First-principles data

With LAK on r²SCAN geometries, we obtain for an O atom (bonded to 1 In and 2 Ga; 3.38 Å from the defect) at an O vacancy (charge 0; the missing O was bonded to 1 In, 1 Ga and 1 Zn; nearest metals In at 1.6 Å, Ga at 1.6 Å, Zn at 2.7 Å, Zn at 3.1 Å and Ga at 3.4 Å) in amorphous InGaZnO4 (remark: such values missed their lab check; a learned potential made the glass; the sign means little, as η is near 1) a C_Q (e²qQ/h) of ¹⁷O of -4.19 MHz.